With DFT (PBEsol), we obtain for a single Mo adatom on a 2-ML pseudomorphic Nb film on Mo(110) (remark: not checked against measurements; the added element's arrangement is assumed) an adatom migration barrier for hopping in the most favorable direction of 0.297 eV. Calculations on a single Cu adatom on 0.25 ML O/Cu(111) with DFT (PBEsol) (remark: not checked against measurements; the added element's arrangement is assumed) yield an adatom migration barrier for hopping in the most favorable direction of 0.941 eV. With DFT (PBEsol), we obtain for a single adsorbed iridium atom on (0001)-oriented ruthenium strained 3% in biaxial tension (remark: not checked against measurements) an adatom migration barrier for hopping in the most favorable direction of 0.706 eV. With r²SCAN+rVV10, we obtain for a single Mo adatom on W(110) with 0.25 ML Ta substituted into the top layer (remark: not checked against measurements; the added element's arrangement is assumed) an adatom migration barrier for hopping in the most favorable direction of 1.394 eV.